Computed values

* ScSi in Cmcm, (131) surface, outer planes as cut: Si2/Sc/Sc/Si2 at depths of 0.0/0.4/1.7/2.1 Å, axes: 4.0 × 9.9 × 3.7 Å: r2SCAN+rVV10//rev-vdW-DF2 (remark: not checked against measurements) specific surface energy (at mid-range chemical potentials) 2.06 J/m2
* Rh2Si in Pnma, (111) surface, outer planes as cut: Rh/Rh/Si/Si at depths of 0.0/0.2/0.3/0.5 Å, axes: 5.5 × 3.9 × 7.4 Å: rev-vdW-DF2 (remark: not checked against measurements) specific surface energy (at mid-range chemical potentials) 2.56 J/m2, specific surface energy (Si-poor limit) 2.49 J/m2, specific surface energy (Si-rich limit) 2.63 J/m2
* substrate-free Hf$_{0.5}$Zr$_{0.5}$O$_{2}$ film 8 cation layers thick, cut parallel to the (100) plane of the non-polar Pbcn crystal, pristine surface, alternating planes of hafnium and zirconium, indexed using lattice parameters 4.9, 5.7 and 5.2 Å: one-shot HSE06 on r2SCAN+rVV10 orbitals and geometries (remark: not checked against measurements) specific surface energy (mean of both faces) 1.89 J/m2, relative energy ΔE referenced to monoclinic P21/c bulk 518.4 meV per cation, E$_{rel}$ of the parent crystal (reference: bulk monoclinic P21/c) 82.2 meV per cation
* free-standing (01-11) film of 6 cation layers cut from hexagonal (P-3m1) La2O3, indexed with a = 3.9 Å, b = 3.9 Å, c = 6.1 Å, slab cell relaxed in plane, per-area values normalized to the as-cut area, no adsorbates: HSE06 on r2SCAN+rVV10 geometries (remark: not checked against measurements) specific surface energy (mean of both faces) 0.65 J/m2, energy relative to the bulk hexagonal (P-3m1) phase 185.6 meV per cation, absolute difference in E$_{vac}$ between the top and bottom surfaces 0.00 eV
* unsupported 8-cation-layer ZrO$_{2}$ (100) slab cleaved from the tetragonal P42/nmc phase, indexing cell 3.6 Å × 3.6 Å × 5.2 Å, O-to-NH substitution density of 3 per 37 Å² per side: HSE06 on r2SCAN+rVV10 geometries (remark: not checked against measurements; it may have no barrier to the lower form; only metastable) specific surface energy (mean of both faces, relative to the crystal and free NH3 and H2O at 0 K) 2.60 J/m2, ΔE vs. bulk m-phase (P21/c) and free NH$_{3}$ and H$_{2}$O at 0 K 854.9 meV per cation
* free-standing (100)-cut membrane of rutile-structured TiO$_{2}$ (P42/mnm) comprising 6 cationic layers, biaxial strain ε = +2%, bare surfaces: r2SCAN+rVV10 (remark: not checked against measurements) specific surface energy (mean of both faces, relative to the equally strained crystal) 1.11 J/m2, absolute difference in E$_{vac}$ between the top and bottom surfaces 0.00 eV
* unsupported 8-cation-layer slab model of the (01$\bar{1}$2) surface of α-Al$_{2}$O$_{3}$ (corundum, R$\bar{3}$c), hkl in the 4.8 × 4.8 × 13.0 Å cell setting, 2 HF/24 Å² adsorbed on each face: PBEsol on r2SCAN+rVV10 geometries (remark: not checked against measurements) specific surface energy (mean of both faces, relative to the crystal and free HF at 0 K) -0.78 J/m2, energy with respect to the bulk α phase (corundum, R$\bar{3}$c) and gas-phase HF at 0 K -148.1 meV per cation, adsorption energy per HF relative to the bare film (negative if favorable) -1.984 eV
* isolated slab with 8 metal-atom layers built from bulk P21/c HfO$_{2}$ in the (011) orientation, 37 Å² surface cell, 2 H$_{2}$O added to each of the top and bottom faces: r2SCAN+rVV10 (remark: this method missed its lab check) specific surface energy (mean of both faces, relative to the crystal and free H2O at 0 K) 0.28 J/m2, adsorption energy per H$_{2}$O relative to the bare film (negative if favorable) -1.983 eV
* IrAl(210) surface in Pm$\bar{3}$m, outer planes as cut: Ir/Al/Ir/Al at depths of 0.0/0.7/1.3/2.0 Å: optB88-vdW//rev-vdW-DF2 (remark: not checked against measurements) specific surface energy (at mid-range chemical potentials) 2.60 J/m2
* Ni$_{2}$Si(101) surface in Pnma, outer planes as cut: Ni/Si/Si/Ni at depths of 0.0/0.3/1.1/1.3 Å, axes: 5.0 × 3.7 × 7.0 Å: RPBE//rev-vdW-DF2 (remark: not checked against measurements) specific surface energy (at mid-range chemical potentials) 1.85 J/m2
* unsupported 4-cation-layer slab model of the (01$\bar{1}$2) surface of α-Ga$_{2}$O$_{3}$ (corundum, R$\bar{3}$c), 5.0 x 5.0 x 13.4 Å reference cell for hkl, uncovered surfaces: r2SCAN on r2SCAN+rVV10 geometries (remark: not checked against measurements) specific surface energy (mean of both faces) 1.50 J/m2, energy relative to the bulk β (C2/m) phase 651.1 meV per cation, energy of the crystal that it was cut from relative to the bulk β (C2/m) phase 28.6 meV per cation, absolute difference in E$_{vac}$ between the top and bottom surfaces 0.00 eV
* VAl3 in I4/mmm, (211) surface, outer planes as cut: Al/Al/Al/V at depths of 0.0/0.4/0.8/1.2 Å, axes: 3.8 × 3.8 × 8.3 Å: optB88-vdW//rev-vdW-DF2 (remark: not checked against measurements) specific surface energy (at mid-range chemical potentials) 1.67 J/m2